## Ni6Pt5Ga (Immm)
DFT-r2SCAN results
Ni 3d electron count per atom (filled states): 8.8
occupied Ni 3d band centre relative to E_F: -2.00 eV
Pt 5d electron count per atom (filled states): 9.0
occupied Pt 5d band centre relative to E_F: -3.79 eV
Ga 4s electron count per atom (filled states): 1.2
occupied Ga 4s band centre relative to E_F: -7.81 eV

## Zr2PdPt5 (Pbam)
DFT-r2SCAN results
reflectance at 450 nm: 62 %
reflectance at 550 nm: 58 %
reflectance at 633 nm: 60 %
reflectance at 650 nm: 60 %

## La4Sb8Zn3 (I-42m, No. 121)
r2SCAN+rVV10 results
remark: metallic, and in good metals electrons carry most of the heat
bulk-to-shear modulus ratio: 1.71
v_l: 3.94 km/s
S-wave velocity V_S: 2.26 km/s
mean sound speed: 2.51 km/s
characteristic Debye temperature Θ: 248 K
theoretical minimum κ_L: 0.52 W m⁻¹ K⁻¹

## Ta2NbV (P4/mmm)
DFT-r2SCAN results
electronic density of states N(E_F) with SO coupling: 1.23 per eV per atom
cohesive energy including spin-orbit coupling: 6.50 eV atom⁻¹